With GGA-PBE, we obtain for Si2 Ti1 Zr1 [Pmc2$_{1}$, #26] a calculated band gap of 0.00 eV.